adsorbate-free W(110) against non-crystalline Si₃N₄ with 4.3 NH₂ and 4.3 NH per square nanometre, initial uptake of tetrakis(dimethylamido)molybdenum after the inhibitor bis(dimethylamino)dimethylsilane (100 Pa; a full layer wherever it stays), precursor at 10 Pa by transition-state theory on r²SCAN+rVV10 (no better than guessing on published processes) (remark: this method missed its lab check on sticking probabilities; first steps on ideal surfaces, not a film's selectivity; one patch of a glass that a learned potential made; the reference surface relaxed to a lower form; the slab has a lower form; this approach missed its lab check on selectivity; uptake on W(110) may be too high) -> log10 of the uptake rate ratio of W(110) to Si₃N₄ at 150 °C -15.7, log10 of the uptake rate ratio of W(110) to Si₃N₄ at 250 °C -13.3, log10 of the uptake rate ratio of W(110) to Si₃N₄ at 350 °C -11.7